First-principles data

According to PBEsol on r2SCAN+rVV10 geometries, a polar Pca2_1 Hf0.5Zr0.5O2(001) slab between the (110) faces of two molybdenum electrodes shorted together (8 cation planes thick, ordered alloy, bcc Mo strained to fit the film, abrupt single-domain model, polarization counted from cubic fluorite, with Ta in place of all the outermost cations and 1/2 O added for each outermost cation at its top interface, polarized toward the top interface) (remark: not checked against measurements) has a change in the top electron barrier on going from the stoichiometric to the off-stoichiometric interface of -0.12 eV.